First-principles data

With DFT (r2SCAN), we obtain for BaLa₂RuO₇ in P2₁/c a phonon band center of 290 cm-1, a θD (from mean phonon frequency) of 556 K, a largest gap in the vibrational density of states (VDOS) of 18 cm-1, a zero-point energy of 53.9 meV/atom and a cv at 298 K of 0.361 J/g·K.
With r²SCAN+rVV10, we obtain for Cs5Nb2S4Cl9 in Immm a centroid of the Cs-projected phonon DOS of 59 cm-1, a centroid of the Nb-projected phonon DOS of 222 cm-1, a centroid of the S-projected phonon DOS of 283 cm-1 and a centroid of the Cl-projected phonon DOS of 158 cm-1.